## Mo(110) (clean), band of the antisymmetric C-H stretch of CH3 bonded to N (2 modes per cell) at the reacting site after the step NMe2* → MeN=CH2* + H* (earlier: NMe2 is adsorbed alone), 1.1 nm² cell
DFT-PBEsol results
remark: the product may have lower forms
mean length of the bonds involved in the stretch: 1.106 Å

## OH-terminated amorphous Al₂O₃ (7.2 OH nm⁻²), C atom (in a molecule with no bond to the surface; bonded to 2 F and 2 C; one of 4 alike) of intact adsorbed octafluorocyclobutane, coverage 0.90 per nm²
HSE06 ΔSCF on r2SCAN+rVV10 geometries results
remark: its lab check passed, but had no case like this; one small patch, and a learned potential made the glass; the surface is metastable, as it has a lower form; a bond of the surface opens
BE(C 1s) relative to E_vac of the surface prior to adsorption (single-line experimental calibration): 296.46 eV

## InGaZnO₄ (IGZO) [P2/m], pair made of a native O interstitial and an Al-on-Zn substitution (Oᵢ–Al(Zn)), with its cations ordered, net spin 0 μB at charge +1 and 1 μB at charge 0, in a metastable form at charge +1
DFT-HSE06 results
remark: a lower electronic state was found; one charge is never the lowest (negative U); one vibration describes it poorly; from an extrapolated curve; such barriers missed their lab check, and real ones can be far lower
classical barrier for electron capture at charge state +1 (configuration-coordinate diagram): 0.55 eV
Marcus barrier height for electron trapping at the defect with charge +1: 0.39 eV
hole capture barrier from Marcus theory (initial charge state 0): 0.12 eV

## low-cristobalite SiO₂(101) (single-silanol coverage: 4.9 nm⁻²), band of the Hf-O stretch of O bonded to Ge and Hf (mixed with the Ge-O stretch of O bonded to Ge and Hf; one mode per cell) at the reacting site after the step Ge-O-H* + HfCl4 → Ge-O-HfCl3* + HCl (earlier: GeCl4 binds at O-H and loses Cl as HCl, then H2O replaces the grafted group's Cl with OH, releasing HCl (three times)), 1.6 nm² cell
DFT-PBEsol results
remark: such values missed their lab check in r2SCAN+rVV10; the product may have lower forms
harmonic frequency: 523 1/cm

## glassy HfSiO₄, reaction Hf-O + CH3OH → Hf-OCH3 + H-O of one molecule with one Hf-O bond, at one 2 Å bond picked for a low transition state, with the attacked Hf bonded to 6 O, and the leaving O to 1 Si and 1 Hf at an angle of 164° to the bond
transition-state theory on r2SCAN+rVV10 results
remark: not checked against measurements; a learned potential made the glass; other bonds change too; may be several orders of magnitude too high; the search is unsure in glasses with a metal; includes the molecule's move from another atom, where it may react more easily; no tunnelling or back reaction
log10(k/s⁻¹) at 25 °C, with the molecule already next to the bond: 8.9

## amorphous In-Ga oxide (In:Ga = 1:2), In atom (bonded to 5 O at 2.05 to 2.17 Å), defect-free, quenched sample 6
HSE06 on r2SCAN geometries results
remark: such values missed their lab check, which had only other elements; a learned potential made the glass
indium-115 quadrupolar coupling C_Q: -292 MHz

## hydroxylated m-HfO₂(001) with 7.6 bridging OH groups per nm², reaction O-H* + AlCl3 → O-AlCl2* + HCl (first ligand exchange), 1.06 nm² cell
RPBE//r2SCAN+rVV10 results
remark: r2SCAN+rVV10 missed its lab check on barriers
activation barrier relative to the adsorbed state: 0.89 eV
transition state energy with respect to the isolated reactants: -0.27 eV
reverse activation energy, taken as the largest rise from a minimum to a saddle point: 0.63 eV

## β-Si3N4(0001) with 6.0 F and 6.0 NH per nm², etch step (*N)SiF3 + HF(g) + HF(g) → *NH + HF(g) + SiF4(g) (HF breaking the last Si-N back bond, with a second HF as the proton's relay; once the site has reacted with 2 HF), 1.50 nm² cell
HSE06-D3(BJ)//r2SCAN+rVV10 results
remark: r2SCAN+rVV10 missed its lab check on barriers
activation barrier relative to the adsorbed reactants: 1.40 eV
barrier height relative to the separated reactants: 0.61 eV
reverse activation energy relative to the adsorbed products: 1.93 eV

## clean Si(100)-p(2×2) buckled-dimer surface after addition of 0.8 HCl per nm², recoil ejection of H from the surface, kick along the outward normal to the H atom, which has 1 H-Si bond to the surface and lies 0.49 Å below the highest atom, 1.18 nm² cell at 0 K
r2SCAN+rVV10 on r2SCAN geometries results
remark: the same calculation in r2SCAN missed its lab check on differences between elements' cohesive energies
energy to remove a neutral H atom to infinity without relaxation: 3.49 eV

## reaction TaI* → Ta* + I* on Al-terminated Al₃Ta(110) precovered with 17.2 Al per nm², 1.4 nm² cell
rev-vdW-DF2 results
remark: this method puts whole depositions too far uphill; the surface itself rearranges; an adsorbed state may be short-lived
surface reaction energy ΔE, each adsorbate in its own cell: 0.77 eV

## amorphous In-Ga oxide (In:Ga = 3:1), O atom (bonded to 3 In and 1 Ga; 3.22 Å from the defect) at an O vacancy (charge +2; the missing O was bonded to 3 In and 1 Ga; nearest metals In at 2.1 Å, Ga at 2.4 Å, In at 2.5 Å, In at 2.7 Å and Ga at 3.3 Å)
LAK on r2SCAN geometries results
remark: such values missed their lab check; a learned potential made the glass
¹⁷O quadrupole coupling constant (C_Q): -1.35 MHz

## 3C-gallium(III) phosphide, pair made of a Zn-on-Ga substitution and a Si-on-Ga substitution (Zn(Ga)–Si(Ga)), charge 0, Cs symmetry, local vibrational mode: the highest of 3, mainly a stretch of P-Si
DFT-r2SCAN results
proportion of the vibrational mode's kinetic energy localised on the silicon of the defect: 0.56
squared amplitude of the normalized mass-weighted eigenvector on a P atom 2.26 Å from the defect Si: 0.29
fraction of the mode's kinetic energy on a P atom 2.29 Å from the defect's Si atom (largest fraction among 3 such atoms): 0.07
squared amplitude of the normalized mass-weighted eigenvector on a P atom 2.29 Å from the defect Si, 2nd largest of 3 such values: 0.02
3rd highest kinetic energy distribution (KED) fraction among the 3 phosphorus atoms 2.29 Å from the defect's silicon: 0.02
angle between ⟨111⟩ and the displacement of the defect Si atom: 12 deg

## polar o-HfO₂ co-doped with cation-site Gd (6.25%) and anion-site F (3.12%), stress-free, one quasi-random Hf30Gd2O62F2 cell, uniform polarization reversal with oxygen crossing the cation planes, through Pbcm
r2SCAN+rVV10 results
remark: not checked against measurements
ferroelectric switching energy barrier: 168.1 meV per formula unit
ΔE(reversed − initial), same dopant site occupancy: 6.8 meV per formula unit
c-axis spontaneous polarization, half the polarization change on switching: 66.8 μC cm⁻²

## unmodified iridium (111), ordered monolayer of the phosphonic acid C18H39O3P (R-PO(OH)2 → RPO3H* + ½ H2, R = octadecyl), 3.93 molecules per nm², 1 per cell
r2SCAN+rVV10 on rev-vdW-DF2 geometries results
remark: not checked against measurements; a thicker slab probably binds a little more strongly
ΔE_rxn per molecule (vs uncoated surface + gas, negative if favourable): -2.99 eV

## clean rutile TiO₂(110), ordered monolayer of the phosphonic acid C12H11O3P (R-PO(OH)2 → RPO3H* + H*, R = biphenyl-4-yl, H* on a surface anion), 2.61 molecules per nm², 1 per cell
BEEF-vdW on rev-vdW-DF2 geometries results
remark: not checked against measurements; sensitive to the slab's thickness
ΔE_rxn per molecule (vs uncoated surface + gas, negative if favourable): -2.40 eV

## reaction CH₃OH* → CH₂OH* + H* on Ru(0001) precovered with 1.3 hfac per nm², 1.59 nm² cell, hfac: hexafluoroacetylacetonate
RPBE//rev-vdW-DF2 results
remark: not checked against measurements
surface reaction energy ΔE, each adsorbate in its own cell: 0.06 eV